First-principles data

Q: What does DFT-HSE06 give for a (010)-oriented surface of AgInZrTe3 (space group P2_1/m) (4.1 Å slab)?
A: The CBM depth below vacuum is 4.1 eV.